Calculations on a top Zr atom (originally bonded to 6 F) carrying 3 Br (the surface has 3 F fewer) on β-ZrF4(100) (1.54 nm² cell) with r²SCAN+rVV10 (remark: a state may be metastable) yield an atomic charge of Zr from Bader analysis of 2.58 e, a sum of the Bader charges of the ligands of -1.67 e, a Δz(Zr), outward positive of 0.10 Å, a shortest bond distance from the Zr atom to the surface of 2.09 Å and a no. of Zr-surface bonds left of 4.
With ωB97M-V//r²SCAN+rVV10, we obtain for HfI4/a-SiO2 (dried surface, strained exposed Si, 1.4 free OH nm⁻²) (coverage 0.69 per nm², reacted: its Hf on 1 O, 1 of its I on 1 Si, inserted into a surface bond, and in the surface 1 Si-O bond opened) (remark: the same calculation in r2SCAN+rVV10 missed its lab check; one small patch, and a learned potential made the glass; the surface is metastable, as it has a lower form; other products may be lower) an adsorption energy of the reacted state relative to the gas-phase molecule (negative if exothermic) of -1.53 eV.
With DFT (r2SCAN), we obtain for the γ-line for a rigid shift of 1/6[11-2] on the (111) plane of Au (space group No. 225) a magnitude of the slip displacement vector of 1.684 Å.
Calculations on CH3CO* dissociation to CH3C* + O* at the (111) surface of copper with optB88-vdW//rev-vdW-DF2 (remark: the same calculation in rev-vdW-DF2 missed its lab check) yield an activation barrier relative to the adsorbed reactant of 1.71 eV.
With DFT (r2SCAN), we obtain for a Ga atom (bonded to 4 O; 3.93 Å from the defect) at an O vacancy holding two H (charge 0; as two H on metals; the missing O was bonded to 3 Ga; nearest metals Ga at 2.0 Å, Ga at 2.0 Å, Ga at 2.5 Å, Ga at 3.2 Å and Ga at 3.6 Å) in amorphous In-Ga oxide (In:Ga = 1:5) (remark: such values missed their lab check; a learned potential made the glass) a ⁷¹Ga quadrupole coupling constant (C_Q) of -13.9 MHz and an electric-field-gradient (EFG) asymmetry η of 0.73.
With PBE0-D3(BJ), we obtain for gaseous Ga(NEtMe)3 a μ of 0.27 D, an ε_HOMO of -5.69 eV, a calculated E_gap (HOMO-LUMO) of 5.46 eV, a ZPE of 869.7 kJ mol⁻¹, a standard molar entropy at 298 K of 589 J/(mol K) and a harmonic frequency of the mode with the highest IR intensity of 2959 cm⁻¹.
With ωB97M-V//ωB97X-D3(BJ), we obtain for the gas-phase DEA reaction (CH2SiH3)2 + e⁻ → SiH3CH2CH2SiH2 + H⁻ (parent molecule: 1,4-disilabutane) (remark: not checked against measurements) a thermochemical onset at 0 K of 3.19 eV.
Calculations on V_WV_S vacancy complex on adjacent sites in freestanding monolayer 2H-WS2 with r²SCAN+rVV10 + SOC (remark: such values missed their lab check) yield a trap level Et − Ev (-2/-1) of 1.93 eV, a trap depth Ec − Et (-2/-1) of -0.22 eV and a defect level ε(-1/-2) with respect to the vacuum level of -3.79 eV.
Calculations on the reaction GeH3SiH3(g) → GeH3* + SiH3* (dissociative adsorption; the two halves go to opposite ends of two neighbouring dimers) at whichever two nearby dimer atoms give the lowest path (bare Si and bare Si) on clean Si(001)-2×1 (2.36 nm² cell) with r²SCAN+rVV10 yield a ΔZPE_ads before reaction of 0.01 eV.
Calculations on the reaction N-H* + SiMe3(NC4H8) → N-SiMe3* + pyrrolidine (first ligand exchange) on β-Si3N4(0001) with 6.0 NH2 and 6.0 NH per nm² (1.50 nm² cell) with ωB97M-V//r²SCAN+rVV10 with a CCSD(T) cluster correction (remark: r2SCAN+rVV10 missed its lab check on barriers) yield an activation barrier relative to the adsorbed state of 1.69 eV, an ETS relative to separated reactants of 1.00 eV, a backward barrier from the adsorbed products of 1.78 eV and an energetic span δE, max(Ej − Ei) with state j after state i, desorption included of 1.69 eV.
Calculations on a pair made of an oxygen interstitial and germanium replacing zirconium in baddeleyite (ZrO2) (charge-state-specific ground-state geometry) with hybrid DFT (HSE06) (remark: not checked against measurements) yield a trace of the relaxation volume tensor for q = -2, EF at the VBM of -1.0 Å3, a relaxation volume of the defect with charge -2, electron chemical potential at the CBM of 0.2 Å3, a change in formation energy per unit tensile biaxial strain in the (001) plane for charge state -2 with the Fermi level at the valence band maximum of 90 meV/% and a strain derivative of the defect formation energy under uniaxial tension along [100], charge state -2, Fermi level at the VBM of 46 meV/%.
Calculations on the removal of one surface atom as TiF4(g) on initially bare anatase TiO2(101), after replacing 5.2 O per nm² by 2 F each (1.16 nm² cell) with HSE06//r²SCAN+rVV10 (remark: not checked against measurements; an upper bound) yield an energy of removal at the most favourable site found, using surface ligands where any are needed of 2.64 eV.
With hybrid DFT (HSE06), we obtain for a pair made of nitrogen replacing oxygen and carbon replacing oxygen in monoclinic HfO2 (space group No. 14) (charge state +2, total spin 1/2, O sites with CN = 3 (avg. O–Hf 2.08 Å) and CN = 3 (avg. 2.08 Å), point group ≈ C1) a total spin population on the C atoms of 0.41 electrons, a total spin population on the Hf atoms of 0.23 electrons, a total spin population on the N atoms of 0.22 electrons and a total spin population on the O atoms of 0.14 electrons.
With r²SCAN+rVV10//rev-vdW-DF2, we obtain for SiClF3(ads) on hex. MoSi2(10-11) (Si-term.) (remark: the same calculation in rev-vdW-DF2 missed its lab check) a ΔE_ads (negative for stable adsorption) of -0.31 eV and a ΔEf [HF(g)/SiH4(g)/HCl(g)/H2(g) reference] of -5.28 eV.
With DFT (r2SCAN), we obtain for an O atom (neighbours Ga at 1.88 Å (which has 4 O), Ga at 1.90 Å (4 O), Zn at 1.96 Å (4 O); 3.41 Å from the defect) at an O vacancy holding one H (charge +1; as H on metal; the missing O was bonded to 1 In, 1 Ga and 2 Zn; nearest metals Ga at 1.8 Å, Zn at 1.9 Å, In at 2.4 Å, Zn at 2.6 Å and Ga at 3.6 Å) in a-In–Ga–Zn–O with cation ratio In:Ga:Zn = 1:3:2 (remark: such values missed their lab check; a learned potential made the glass) a ¹⁷O quadrupolar coupling constant C_Q of 3.68 MHz and an electric-field-gradient (EFG) asymmetry η of 0.46.
With DFT (r2SCAN), we obtain for Ga-substituted Al0.67Sc0.33N in the layered hexagonal phase, kept flat, with Ga at 8.33% cation-site occupancy (unstressed, disorder represented by a single Al28Sc16Ga4N48 quasirandom cell) a unit-cell parameter a of 3.437 Å and a c-axis lattice parameter of 4.319 Å.
With DFT (r2SCAN), we obtain for the hcp Ru (10-12)[1-210] symmetrical tilt grain boundary containing Mn (solute in place of Ru, solute density per area 2.92 nm⁻²) (remark: the functionals differ on the solute's moment) a μ(Mn solute) of 2.76 Bohr magnetons.
With LAK on r²SCAN geometries, we obtain for an In atom (bonded to 6 O; 3.90 Å from the defect) at interstitial H (charge -1; as H on metal; nearest metals In at 1.7 Å, In at 1.9 Å, In at 2.7 Å, In at 2.8 Å and In at 3.4 Å) in amorphous In-Zn oxide (In:Zn = 1:1) (remark: such values missed their lab check, which had only other elements; a learned potential made the glass; usually not the lowest form at this charge) a QCC C_Q for In-115 of -178 MHz.
With HSE06-D3(BJ)//r²SCAN+rVV10, we obtain for the reaction Al(C2H5)2* + F* + C2H6(g) → Al(C2H5)3* + HF(g) at a top Al atom (originally bonded to 2 O and 2 F) on amorphous Al2O3 with 7.2 F per nm² (1.11 nm² cell) (remark: not checked against measurements; a state may be metastable; one patch of a glass that a learned potential made; the surface is metastable, as it has a lower form) a ligand uptake energy (negative = exothermic) of 3.39 eV.
Calculations on the gas-phase ion-pair formation e⁻ + ZrCp(OH) → Zr(OH)⁺ + Cp⁻ + e⁻ with r²SCAN-D4//ωB97X-D3(BJ) (remark: not checked against measurements) yield a thermochemical onset at 0 K of 8.94 eV.
With hybrid DFT (HSE06), we obtain for selenium replacing germanium in zinc blende GeSi a ZPL position for electron capture by a center of charge +2 of 0.68 eV.
Calculations on Mo(NtBu)2(NMe2)2 adsorbed on bare RuO2(110) (molecularly adsorbed at 0.85 per nm²) with r²SCAN+rVV10 (remark: partly dissociated, with a bond stretched by over 18%; the slab's magnetism is unchecked; the slab's magnetism is probably much exaggerated; at best metastable, as a reacted form is lower in r2SCAN+rVV10) yield a sum of the net atomic Bader charges over the adsorbate of 1.08 e, an adsorption-induced work function change of -2.24 eV and a magnitude of the net Hirshfeld spin moment on the adsorbate of 0.01 Bohr magnetons.
Calculations on half-Heusler MgCuBi (space group F-43m) (r2SCAN structure) with PBEsol + Boltzmann transport with a constant mean free path (remark: the same calculation in r2SCAN missed its lab check) yield an apparent charge-carrier density from the modulus of the mean Hall constant at 295 K of 5.84 ×10²² cm⁻³ and a ratio of Hall mobility to mean free path (in nm) at 295 K of 0.394 cm²/Vs.
With r²SCAN+rVV10, we obtain for a shorted capacitor of tetragonal (P4mm) BaTiO3 (001) between SrO-ended SrRuO3(001) electrodes (17 cation planes thick, ending in TiO2, at -1% biaxial strain, cubic perovskite SrRuO3 strained to fit the film, abrupt single-domain model) (remark: the same calculation in HSE06 missed its lab check; sensitive to spin; a band edge is near the Fermi level in r2SCAN+rVV10, so carriers may spill into the film) an n-type SBH (polarization away from the interface) of 1.25 eV, an electron barrier Φe at the interface with positive bound polarization charge of 0.25 eV, a hole Schottky barrier height with polarization pointing away from the interface of 0.99 eV and a Schottky barrier for holes ΦBp (P toward the contact) of 1.98 eV.